Simulation summary

calcium-doped Hf0.5Zr0.5O2, antipolar orthorhombic phase (Pbca), 3.12% of cation sites doped, 1.56% of oxygen sites vacant as compensation, clamped to the polar phase's (001) plane at +3% biaxial strain, in its own lowest orientation, one quasi-random Zr16Hf15CaO63 cell
functional: r²SCAN+rVV10
effective coordination number of Ca: 6.0
mean bond length of Ca: 2.343 Å
effective coordination number of Hf: 6.6
mean bond length of Hf: 2.146 Å
effective coordination number of Zr: 6.7
mean bond length of Zr: 2.164 Å

tetragonal (P42/nmc) HfO2:Ca with Ca at a cation-site fraction of 3.12% and compensating V_O at an O-site fraction of 1.56%, clamped to the polar phase's (111) plane at -1% biaxial strain, in its own lowest orientation, one quasi-random Hf31CaO63 cell
functional: r²SCAN+rVV10
remark: the tetragonal cell is distorted, and is tetragonal only on average
effective coordination number of Ca: 6.1
mean bond length of Ca: 2.344 Å
effective coordination number of Hf: 6.7
mean bond length of Hf: 2.133 Å
effective coordination number of O: 3.4
mean bond length of O: 2.136 Å